Ba4CeIr2O12 (R-3m)
functional: r2SCAN
modulus of rigidity (G): 51 GPa
Young's modulus of elasticity: 132 GPa

CoPd₅Si₃ (Amm2, No. 38)
functional: r2SCAN
modulus of rigidity (G): 52 GPa
Young's modulus of elasticity: 142 GPa

BC₂Sr (P2₁/c, No. 14)
functional: r2SCAN+rVV10
modulus of rigidity (G): 49 GPa
Young's modulus of elasticity: 126 GPa

Be2V(PO4)2 (P-3c1)
functional: r2SCAN+U
modulus of rigidity (G): 77 GPa
Young's modulus of elasticity: 195 GPa